DFT results

formula, symmetry, case, functional, remark, result
Ni3Si, Pm-3m, off-center O on Ni's site, DFT (PBEsol), not checked against measurements, "formation energy relative to the most stable O site in the extreme Ni-rich limit, where a native defect has zero formation energy 0.44 eV; formation energy relative to the most stable O site in the extreme Si-rich limit, where a native defect has zero formation energy 0.00 eV; formation energy relative to the most stable O site, at the midpoint of the chemical potential range 0.10 eV"
Mo, No. 229, oxygen in an interstitial position, DFT (r2SCAN), not checked against measurements, relative formation energy of O (most stable site = 0) 0.00 eV
RuAl, Pm-3m, off-center O on Al's site, DFT (PBEsol), not checked against measurements; it's magnetic in only some functionals, "formation energy relative to the most stable O site in the extreme Ru-rich limit, where a native defect has zero formation energy 1.60 eV; formation energy relative to the most stable O site in the extreme Al-rich limit, where a native defect has zero formation energy 2.73 eV; formation energy relative to the most stable O site, at the midpoint of the chemical potential range 2.17 eV"
Cu2Al3, P-3m1, off-center O on Cu's site, DFT (r2SCAN), not checked against measurements, "formation energy relative to the most stable O site in the extreme Cu-rich limit, where a native defect has zero formation energy 0.00 eV; formation energy relative to the most stable O site in the extreme Al-rich limit, where a native defect has zero formation energy 0.00 eV; formation energy relative to the most stable O site, at the midpoint of the chemical potential range 0.00 eV"